Computed values

Crystal & Symmetry & Theory & Position of the reflectivity dip [nm] & Reflectance R(λ$_{dip}$) [%] \\
\hline
intermetallic V$_{4}$ReRu & No. 123 & r2SCAN & 660 & 57 \\